Simulation summary

compound	space group	functional	cell volume per atom [Å³ per atom]
Na$_2$SrBr$_4$	C2/m, monoclinic	DFT (PBEsol)	31.9
CsZnGaF$_6$	P312, trigonal	r²SCAN+SOC	17.5